Simulation summary

Formula & Functional & Remark & Result \\
\hline
PtSi on Si(110), with segregated Sb & r2SCAN with HSE06 band edges & this method failed its lab check & n-type SBH 0.47 eV; p-type SBH 0.65 eV \\
interface of AlGaAs (Al fraction 0.875) with AlAsP (P fraction 0.6875), (001) orientation, at the in-plane lattice constant of GaAs & HSE06 + spin-orbit coupling & - & CBO (AlAs$_{0.3125}$P$_{0.6875}$ relative to Al$_{0.875}$Ga$_{0.125}$As) -0.380 eV; VBO (Al$_{0.875}$Ga$_{0.125}$As relative to AlAs$_{0.3125}$P$_{0.6875}$) 0.296 eV; theoretical E$_{g}$(Al$_{0.875}$Ga$_{0.125}$As) 1.965 eV; theoretical E$_{g}$(AlAs$_{0.3125}$P$_{0.6875}$) 1.880 eV \\
ZnO(10-10)–WIr$_{3}$ interface & r2SCAN with HSE06 band edges & this method failed its lab check & n-type SBH -0.06 eV; p-type SBH 2.56 eV \\
hexagonal GaN(10-10) with a M-LiTa$_{3}$O$_{8}$(010) overlayer & r2SCAN+rVV10 & - & interfacial work of separation 2.11 J m-2; minimum interfacial distance 1.91 Å; interfacial dipole 0.25 eV \\
tetragonal AgGaS$_{2}$(101) with a tetragonal CuGaSe$_{2}$(101) overlayer & r2SCAN+rVV10 & - & interfacial work of separation 1.31 J m-2; minimum distance across the interface 2.27 Å; interfacial dipole -0.20 eV \\
amorphous HfSiO$_{4}$ with a Pt metal gate & r2SCAN with HSE06 band edges & a learned potential made the glass; doubtful & p-type SBH 3.464 eV \\
Bi(0001) on Si-terminated RuSi(111) & r2SCAN+rVV10 & - & interfacial work of separation 0.75 J m-2; equilibrium wetting angle θ$_{eq}$ 0 deg; equilibrium interface separation d$_{eq}$ 2.29 Å \\
In0.0625Al0.9375As0.5P0.5/Al0.75Ga0.25P on AlP(001) & HSE06 + spin-orbit coupling & - & CBO (Al$_{0.75}$Ga$_{0.25}$P relative to In$_{0.0625}$Al$_{0.9375}$As$_{0.5}$P$_{0.5}$) 0.060 eV; VBO (In$_{0.0625}$Al$_{0.9375}$As$_{0.5}$P$_{0.5}$ relative to Al$_{0.75}$Ga$_{0.25}$P) 0.309 eV; theoretical E$_{g}$(In$_{0.0625}$Al$_{0.9375}$As$_{0.5}$P$_{0.5}$) 1.861 eV; theoretical E$_{g}$(Al$_{0.75}$Ga$_{0.25}$P) 2.231 eV \\
hexagonal La$_{10}$Si$_{8}$O$_{3}$(10-10)/anti-Ruddlesden-Popper Ca$_{4}$P$_{2}$O(001) stack & r2SCAN+rVV10 with HSE06 band edges & this method failed a lab check: a barrier's change between two metals on one substrate & n-type SBH 0.54 eV; p-type SBH 1.50 eV \\
crystalline Mg on amorphous HfO2 & DFT (r2SCAN) & a learned potential made the glass & metal work function after separation from the dielectric 3.687 eV; unrelaxed work of separation 1.635 J m-2 \\
erbium dihydride on a diamond(001) substrate & r2SCAN with HSE06 band edges & this method failed its lab check; 4f levels left out & n-type SBH 4.64 eV; p-type SBH 0.66 eV \\
BL ZrNbS$_{4}$ & r2SCAN+rVV10 & - & normal stiffness 71.0 GPa/nm; shear-mode force constant per unit area 21.0 GPa/nm; z$_{min}$(upper-layer nuclei) − z$_{max}$(lower-layer nuclei) 2.905 Å \\
monolayer PtSe$_{2}$ stacked on monolayer In2Se3-tet & r2SCAN+rVV10 & - & interlayer binding energy 13.10 meV Å⁻²; interface spacing 3.487 Å; interfacial dipole 0.053 eV \\
1L GeS in contact with Co(10-10) & r2SCAN+rVV10 with HSE06 band edges & the sheet didn't stay whole; this method failed a lab check: a barrier's change between two contacts, against spectra & n-type SBH 0.795 eV; p-type SBH 1.605 eV \\
amorphous Al$_{2}$O$_{3}$ with a crystalline TaWC$_{2}$ metal gate, with 4.5 interfacial O atoms per nm² & DFT (r2SCAN) & a learned potential made the glass & metal work function after separation from the dielectric 5.127 eV \\
cubic BaZrO$_{3}$(100) with a hexagonal CrSi$_{2}$(10-10) overlayer & r2SCAN+rVV10 & - & minimum interfacial distance 1.83 Å \\
cubic FeRh(110) with a B2 YAg(110) overlayer & r2SCAN+rVV10 & - & interfacial work of separation 3.16 J m-2; minimum interfacial distance 2.57 Å; work function difference (YAg minus FeRh) -1.47 eV \\
interface of CdSTe (Te fraction 0.25) with CdSSe (Se fraction 0.5), (001) orientation, at the in-plane lattice constant of InP & HSE06 + spin-orbit coupling & - & CBO (CdS$_{0.5}$Se$_{0.5}$ relative to CdS$_{0.75}$Te$_{0.25}$) -0.089 eV; VBO (CdS$_{0.75}$Te$_{0.25}$ relative to CdS$_{0.5}$Se$_{0.5}$) 0.391 eV; theoretical E$_{g}$(CdS$_{0.75}$Te$_{0.25}$) 1.353 eV; theoretical E$_{g}$(CdS$_{0.5}$Se$_{0.5}$) 1.655 eV \\
Immm V3B4(001) on Fm-3m SnF3(100) & r2SCAN+rVV10 & this method failed a lab check: work of separation & interfacial work of separation 2.25 J m-2 \\
tetragonal InGaP$_{2}$(100) [zincblende (110)] with a cubic PtSn$_{2}$(111) overlayer & r2SCAN+rVV10 & - & minimum interfacial distance 2.55 Å; interfacial dipole -0.39 eV \\
cubic GaP(100)/chalcopyrite CaGeN$_{2}$(001) interface & r2SCAN+rVV10 with HSE06 band edges & - & VBO (GaP relative to CaGeN$_{2}$) 1.13 eV; CBO (GaP relative to CaGeN$_{2}$) -0.67 eV \\
cubic BaZrO$_{3}$(110) with a cubic HfB$_{12}$(110) overlayer & r2SCAN+rVV10 & this method failed a lab check: work of separation & interfacial work of separation 2.63 J m-2 \\
tetragonal InGaP$_{2}$(112) [zincblende (110)]/tetragonal Si$_{3}$Ge(112) [diamond structure (110)] interface & hybrid DFT (HSE06) & not checked against measurements & VBO (InGaP$_{2}$ relative to Si$_{3}$Ge) -0.46 eV; CBO (InGaP$_{2}$ relative to Si$_{3}$Ge) 0.50 eV \\
I-42d CdSiAs2(101) on I-42d ZnGeAs2(101), fit 2 & hybrid DFT (HSE06) & not checked against measurements & VBO (CdSiAs$_{2}$ relative to ZnGeAs$_{2}$) -0.24 eV; CBO (CdSiAs$_{2}$ relative to ZnGeAs$_{2}$) 0.18 eV \\